Simulation summary

Calculations on MnAl4C2 (C2/m) with r²SCAN yield a largest atomic moment of 3.77 μB, a magnetisation of 0.00 T, a size of the spin polarisation at Fermi level of 0.00 % and a lead of parallel spins over the best other order of -22 meV per magnetic atom.